| Formula | Space group | Method | Reflectivity at 450 nm [%] | Reflectivity at 550 nm [%] | Reflectivity at 633 nm [%] | Reflectivity at 650 nm [%] |
|---|---|---|---|---|---|---|
| La2Ag3AuAl4 | P-4m2 | r2SCAN | 54 | 54 | 53 | 53 |